Simulation summary

Formula	Space group	Method	Remark	Result	measured
tetragonal SrMn2Co2Al2Si2(001) slab	P4mm, #99	DFT (r2SCAN)	-	surface energy per unit area 1.15 J/m^2	-
triclinic LiCa2CuNi6O16	P1, #1	r2SCAN+U	-	bulk elastic modulus 90 GPa	-
PrZn3WN5	P213	DFT (r2SCAN)	-	calculated density 5.95 g/cm³	-
tetragonal CrO (chromium(II) oxide)	P42/mmc, #131	hybrid DFT (HSE06)	-	computed energy band gap 2.81 eV	-
Mg3N2	Ia-3	DFT (r2SCAN)	-	ΔH_f -0.92 eV per atom	formation enthalpy -461.1 kJ/mol (α, 298 K)
orthorhombic Fe2Rh2H	Cmce, #64	DFT (r2SCAN)	-	V/N 11.2 Å^3/atom	-
monoclinic InHf3N5	Cm, #8	DFT (r2SCAN)	-	calculated density 10.10 g/cm³; energy relative to competing phases 69 meV per atom; cohesive energy of the solid 6.46 eV per atom	-
tetragonal Nb3C3Sb	P4mm, #99	DFT (r2SCAN)	-	calculated density 7.72 g/cm³; energy relative to competing phases 700 meV per atom; cohesive energy of the solid 6.23 eV per atom; DOS at the Fermi level 0.58 per eV per atom	-
Sr2VO4F	C2/c	DFT (r2SCAN)	-	calculated density 4.03 g/cm³; energy relative to competing phases 26 meV per atom; cohesive energy of the solid 5.89 eV per atom	-
tetragonal MoNi4P	P4/nmm, #129	DFT (r2SCAN)	-	calculated density 8.52 g/cm³; energy relative to competing phases 147 meV per atom; cohesive energy of the solid 4.77 eV per atom; DOS at the Fermi level 1.12 per eV per atom	-
orthorhombic FeNi2Pt2	Cmmm, #65	DFT (r2SCAN)	-	calculated density 14.48 g/cm³; energy relative to competing phases 65 meV per atom; cohesive energy of the solid 5.25 eV per atom; DOS at the Fermi level 0.80 per eV per atom	-
tetragonal K5Ag4TbCu4F32	P4, #75	hybrid DFT (HSE06)	4f levels left out	computed lowest direct bandgap 3.64 eV	-